Calculated properties

Task: estimate the r²SCAN result for Pb2AuNpO8 in No. 12.
Answer: plasma frequency 2.27 eV, rms Fermi velocity 4.25 ×10⁵ m/s, resistivity times mean free path 42.3 ×10⁻¹⁶ Ω m², lowest plasma frequency 0.80 eV, highest plasma frequency 3.11 eV and resistivity times mean free path along best axis 23.0 ×10⁻¹⁶ Ω m²

Task: estimate the HSE result for Li9NS3 in Pm-3m.
Answer: calculated least direct gap 3.49 eV and calculated band gap with spin-orbit coupling 3.48 eV

Q: What does r²SCAN + spin-orbit coupling give for elpasolite K2NaAlH6?
A: The r2SCAN gap with the coupling is 3.05 eV.

Task: estimate the r²SCAN shifted to the HSE06 gap result for CsBaSbF6 in No. 143.
Answer: refractive index at 589 nm (across c) 1.66 and refractive index at 589 nm (along c) 1.62